First-principles data

| compound | symmetry | case | functional | remark | result |
|---|---|---|---|---|---|
| MoS2 | - | sheet, +1% uniaxial strain along a shortest lattice vector | PBE0@PBE | - | calculated lowest direct band-gap energy E_dir 2.780 eV |
| Hf2NbTiO8 | Pmm2 | - | WC | doubtful | density of states N(E) averaged over approximately EF ± 0.4 eV 0.292 states/eV per atom; spin polarisation near the Fermi level 65.81 % |
| CdHg2Te3 | Imm2 | - | PBEsol | doubtful | GH 12.96 GPa; Hill-averaged Young's modulus 35.23 GPa; ν_VRH 0.359; polycrystalline longitudinal sound velocity 2.865 km/s; S-wave velocity of the polycrystalline material 1.342 km/s; θD from the mean sound velocity 138.2 K |
| LiSe | P63/mmc | - | PBEsol | - | crystallographic density Dx 3.804 g/cc; mean NN distance 2.579 Å; unit cell dimension a 4.157 Å; unit-cell parameter c 10.03 Å; first-shell ⟨d⟩ at the Se site 2.451 Å |
| InGa3Se3S | P3m1 | - | r²SCAN+rVV10 | - | B0 31 GPa |
| In3Ga5P8 | P3m1 | - | PET-MAD-S 1.6 (machine-learned potential) | - | elastic constant C44 33.61 GPa; ν_VRH 0.264; Vickers hardness predicted by an empirical model 6.194 GPa; polycrystalline longitudinal sound velocity 5.399 km/s; S-wave velocity of the polycrystalline material 3.059 km/s; θD from the mean sound velocity 359.9 K |
| In2PAs | P-4m2 | - | GFN1-xTB (tight binding) | - | elastic constant C44 23.72 GPa; ν_VRH 0.358; Vickers hardness predicted by an empirical model 2.852 GPa; polycrystalline longitudinal sound velocity 4.089 km/s; S-wave velocity of the polycrystalline material 1.922 km/s; θD from the mean sound velocity 214.1 K |
| Ba2GeTe3 | P-3m1 | - | PBEsol | - | atomic volume 36.1 Å3/atom |